DFT results

Sr2LuBiO6 [C2/m] by DFT (PBEsol) -> bulk modulus 131 GPa
Y2Pt2In [Immm] by PET-OMat-S (machine-learned potential) -> bulk modulus 102 GPa
TaCo$_{2}$Al$_{5}$ [#139], under an applied pressure of 6 GPa by DFT (PBEsol) -> bulk modulus 182 GPa
KLaSn$_{2}$O$_{6}$ [#123] by DFT (r2SCAN) -> bulk modulus 169 GPa
Na$_{3}$ClBr$_{2}$ [#164] by DFT (LDA) -> bulk modulus 28 GPa
Nb$_{2}$Co$_{2}$GeSi [#26] by PET-OMat-S (machine-learned potential) -> bulk modulus 202 GPa
CdCrSi$_{4}$O$_{10}$ [#130] by DFT (r2SCAN) -> bulk modulus 120 GPa
Ru3AlCo3 [R3m] by PET-OMat-S (machine-learned potential) (remark: not the ground state) -> bulk modulus 205 GPa
Rh$_{3}$Ni$_{5}$ [#65] by MACE-MPA-0 (machine-learned potential) -> bulk modulus 215 GPa
LaPd$_{6}$Bi [#123] by DFT (r2SCAN) -> bulk modulus 129 GPa
Hf$_{2}$ZrNbO$_{8}$ [#111] by MACE-MPA-0 (machine-learned potential) -> bulk modulus 224 GPa
LaPdCuLi [#160] by PET-OMat-S (machine-learned potential) -> bulk modulus 57 GPa
MgLaPtIn3 [Pmma] by MACE-MPA-0 (machine-learned potential) -> bulk modulus 67 GPa
YAg2Ga2 [I4/mmm] by DFT (r2SCAN) -> bulk modulus 92 GPa
ScWF$_{6}$ [#225] by DFT (r2SCAN) -> bulk modulus 106 GPa
Pd5AuIn4 [Immm] by MACE-MPA-0 (machine-learned potential) -> bulk modulus 90 GPa
BeCu$_{3}$O$_{4}$ [#215] by SevenNet-0 (machine-learned potential) (remark: doubtful: the cell is unstable against strain in DFT) -> bulk modulus 142 GPa
TaP$_{2}$ (tantalum diphosphide) [#191] by DFT (PBEsol) -> bulk modulus 166 GPa
GaAl$_{3}$P$_{3}$Sb [#160] by MACE-MPA-0 (machine-learned potential) -> bulk modulus 82 GPa
Sr$_{3}$PbS$_{4}$ [#123] by DFT (PBEsol) -> bulk modulus 55 GPa
SnGeSe3 [P-31m] by rev-vdW-DF2 -> bulk modulus 31 GPa
Cd$_{2}$V$_{3}$O$_{8}$ [#12] by PET-OMat-S (machine-learned potential) -> bulk modulus 131 GPa
CaGa$_{2}$SSe$_{3}$ [#1] by PET-OMat-S+D3(BJ) (machine-learned potential) -> bulk modulus 29 GPa
In$_{2}$CS [#122] by SevenNet-l3i5 (machine-learned potential) -> bulk modulus 83 GPa
MgAl$_{2}$GeO$_{6}$ [#146] by DFT (PBEsol) -> bulk modulus 213 GPa
Ga$_{2}$AlAs$_{2}$Sb [#156] by PET-OMAD-S (machine-learned potential) -> bulk modulus 58 GPa
CsZn4P2As [P4/mmm] by PET-OMat-S (machine-learned potential) -> bulk modulus 39 GPa
YPdSb$_{2}$ [#129] by SevenNet-l3i5 (machine-learned potential) -> bulk modulus 72 GPa
Al$_{7}$PBi$_{2}$Sb$_{4}$ [#160] by PET-OMAD-S (machine-learned potential) -> bulk modulus 50 GPa
Ga4In3N7 [R3m] by DFT (r2SCAN) -> bulk modulus 164 GPa
YAgCuIn [#216] by WC -> bulk modulus 98 GPa
NiPt$_{3}$ [#221], in the NiCd$_{3}$ lattice by PET-OMat-S (machine-learned potential) -> bulk modulus 54 GPa